Simulation summary

r²SCAN+U run on CuRhO2 [P63/mmc], (10-12) surface finished: surface energy = 1.54 J/m²
r²SCAN run on Sc2Sb3Te [P4mm, no. 99] finished: volume = 25.2 Å³ per atom
r²SCAN run on MgCd2V2O8 [P21/c] finished: energy of formation = -2.26 eV per atom
r²SCAN+rVV10 run on BaSn2TeSe2 [P-3m1, no. 164] finished: calculated band gap = 0.52 eV
r²SCAN run on PbLa3TbSi3O13 [P6_3, no. 173] finished: volume = 13.8 Å³ per atom
r²SCAN run on VRuB4 [Pmmn, no. 59], spin-orbit: if heavy finished: phonon-limited resistivity at 300 K along the best direction in r2SCAN, with any correction for spin-orbit coupling = 9.01 μΩ cm, ratio of the highest to the lowest resistivity by direction in r2SCAN, with any correction for spin-orbit coupling = 7.25, phonon-limited resistivity at 77 K by Ziman's formula = 0.85 μΩ cm, rise of the phonon-limited resistivity with temperature at 300 K in r2SCAN, with any correction for spin-orbit coupling = 0.503 % per K, Drude lifetime of the electrons at 300 K in r2SCAN, with any correction for spin-orbit coupling = 18.3 fs, plasma energy in r2SCAN, with any correction for spin-orbit coupling = 3.81 eV
r²SCAN run on TiW3Re2 [P-3m1, no. 164] finished: bulk modulus = 307 GPa
Meep, on r²SCAN with the gap of HSE06 run on Lu5In5Te8Se2 [R-3m, no. 166] finished: wire-grid extinction ratio at 365 nm = 52.1 dB, wire-grid transmittance at 365 nm = 57 %
r²SCAN+U run on MgFeRhO4 [Imma], (110) surface finished: surface energy = 1.69 J/m²
r²SCAN run on MgCo2O4 [Pnma] finished: lattice thermal conductivity along a at 300 K by the Boltzmann equation in r2SCAN = 6.62 W/(m K), lattice thermal conductivity along b at 300 K by the Boltzmann equation in r2SCAN = 26.30 W/(m K), lattice thermal conductivity along c at 300 K by the Boltzmann equation in r2SCAN = 9.72 W/(m K), free path beyond which half of the heat is carried at 300 K by the Boltzmann equation in r2SCAN = 23.4 nm, mean lattice thermal conductivity with one isotope of each element at 300 K by the Boltzmann equation in r2SCAN = 14.43 W/(m K), share of the heat-carrying phonons' scattering that is by four-phonon collisions at 300 K by the Boltzmann equation in r2SCAN = 8.6 %
HSE run on ZnAl2SnAs4 [Pmn21] finished: calculated least direct gap = 1.59 eV, calculated band gap with spin-orbit coupling = 1.38 eV
an optimally tuned hybrid (PBE-based, with a spin-orbit correction) run on Rb2PtAs2 [Cmcm, no. 63] finished: calculated excess of the least direct gap over the band gap, by the optimally tuned hybrid = 0.02 eV
Boltzmann equation in r²SCAN+rVV10 run on GaGe2SbTe6 [R3, no. 146], temperature: 300 finished: mean lattice thermal conductivity at 300 K by the Boltzmann equation in r2SCAN = 1.23 W/(m K), lattice thermal conductivity in its worst direction at 300 K by the Boltzmann equation in r2SCAN = 0.67 W/(m K), ratio of the best direction's lattice thermal conductivity to the worst's at 300 K by the Boltzmann equation in r2SCAN = 2.25, mean width of the phonons, as a share of their frequency, at 300 K by the Boltzmann equation in r2SCAN = 3.90 %, share of the lattice thermal conductivity that is tunnelling between modes at 300 K by the Boltzmann equation in r2SCAN = 10.00 %
r²SCAN+rVV10 run on NiPS3 [C2/m] finished: density = 3.34 g/cm³, energy above competing phases = -63 meV/atom, cohesive energy = 3.95 eV/atom
HSE run on Th3PoO8 [Pm-3m, no. 221] finished: energy of formation = -3.21 eV per atom
GGA-PBEsol run on BaCuGe [P6_3/mmc, no. 194] finished: shear modulus = 21 GPa, Young's modulus = 56 GPa
PBEsol, with HSE06's band energies run on Cu2InGaO4 [P-3m1, no. 164] finished: acoustic phonons' share of the electrons' resistance, to the nearest 5% = 5 %, momentum relaxation time of electrons = 49 fs, electron mobility from full matrix elements, along the best axis = 200 cm²/(V s), size of the Seebeck coefficient with 10¹⁸ electrons per cm³, by that model = 340 μV/K, electrons' density-of-states mass on HSE06's bands = 0.45 mₑ, electron mobility in the basal plane, where the crystal is tetragonal, trigonal or hexagonal = 180 cm²/(V s)
r²SCAN+rVV10 run on IrSb2 [P21/c] finished: density = 10.90 g/cm³, energy above competing phases = -87 meV/atom, cohesive energy = 4.83 eV/atom [observed: density 10.98 g/cm³ (300 K)]
r²SCAN run on Pt3SnO8 [Pm, no. 6] finished: volume = 12.4 Å³ per atom
r²SCAN+rVV10 run on BaSrIn4I8 [I-4, no. 82] finished: energy of formation = -1.13 eV per atom
r²SCAN+U run on Ba2Pb2Mn3O10 [Cmce] finished: energy of formation = -2.10 eV per atom
r²SCAN run on BiTiF7 [P2_1, no. 4] finished: volume = 14.9 Å³ per atom
r²SCAN run on Hf4C3N [Pm-3m, no. 221] finished: phonon-limited resistivity at 300 K along the best direction in r2SCAN = 14.12 μΩ cm, ratio of the highest to the lowest resistivity by direction in r2SCAN = 1.00, phonon-limited resistivity at 77 K by Ziman's formula in r2SCAN = 1.32 μΩ cm, rise of the phonon-limited resistivity with temperature at 300 K in r2SCAN = 0.480 % per K, Drude lifetime of the electrons at 300 K in r2SCAN = 13.6 fs, plasma energy in r2SCAN = 5.04 eV
r²SCAN+rVV10 run on tetragonal zircon bismuth vanadium tetraoxide [I4_1/amd, no. 141] finished: density = 6.31 g/cm³, energy above competing phases = 18 meV/atom, cohesive energy = 5.28 eV/atom [observed: density 6.25 g/cm³ (dreyerite, X-ray)]
r²SCAN+U run on Rb3CuO2 [P21/c] finished: net moment = 0.00 μB per atom
r²SCAN+rVV10 run on Ba2SbBr [Fd-3m, no. 227] finished: density = 4.71 g/cm³, energy above competing phases = 35 meV/atom, cohesive energy = 3.97 eV/atom
r²SCAN run on Mg2Pd [P6222], (11-22) surface finished: surface energy = 0.99 J/m²
HSE run on CaGeN2 [Pna2_1, no. 33] finished: calculated band gap = 4.21 eV
r²SCAN run on Hg2Cd [Pnnm, no. 58], (001) surface plane finished: work function = 4.11 eV
Boltzmann equation in the hybrid HSE06 run on shandite Co3InSnS2, temperature: 300 finished: mean lattice thermal conductivity at 300 K by the Boltzmann equation in HSE06 = 7.48 W/(m K), lattice thermal conductivity in its worst direction at 300 K by the Boltzmann equation in HSE06 = 4.44 W/(m K), ratio of the best direction's lattice thermal conductivity to the worst's at 300 K by the Boltzmann equation in HSE06 = 2.03, mean width of the phonons, as a share of their frequency, at 300 K by the Boltzmann equation in HSE06 = 1.49 %, share of the lattice thermal conductivity that is tunnelling between modes at 300 K by the Boltzmann equation in HSE06 = 2.19 %
TASK run on InTaO3 [R-3, no. 148] finished: calculated band gap = 2.01 eV
r²SCAN run on Li2Ti3Pt2AuIn3 [I-4m2, no. 119], (211) surface plane (remark: may be polar) finished: surface energy = 1.66 J/m²